Computed values

## CuNiF4 (Cmmm)
r²SCAN+U shifted to the HSE06 gap results
static refractive index n(0): 1.56
electronic contribution to the dielectric constant: 2.42
RI at 589 nm: 1.57
birefringence Δn at long wavelengths: 0.032
Δn at 589 nm: 0.034
Abbe value: 45